GFN1-xTB (tight binding) gives Si₃Ge₂Sn (space group #156) a bulk modulus of 72 GPa.

PBEsol+D3(BJ) gives Zn4SeS3 (space group P-43m) a bulk modulus of 80 GPa.